First-principles data

Calculations on Zr2O2TeS (space group No. 74) with HSE06+D3 yield an average distance between S and its 12 nearest neighbours of 3.118 angstrom.